Calculated properties

Cd4 Hg1 S4 Se1 (P1, no. 1), Cl dopant on a S site (Cl$_\text{S}$) (site 4 of 4), 1 in 16
functional: MACE-MPA-0 (machine-learned potential)
substitution energy E$_{sub}$: -0.56 eV

MgAl2O4 (I41/amd), Pd substituting for Mg, 1 in 4
functional: r²SCAN
substitution energy E$_{sub}$: 7.64 eV

B4 Ni1 U1 (I4/mmm, no. 139), P dopant on a B site (P$_\text{B}$) (3-fold site), 1 in 32
functional: DFT-LDA
remark: doubtful: it includes the strain energy of another functional's geometry
substitution energy E$_{sub}$: 0.47 eV

V4N2PAs (P-6m2), C substituting for N, 1 in 8
functional: HSE
substitution energy E$_{sub}$: 0.42 eV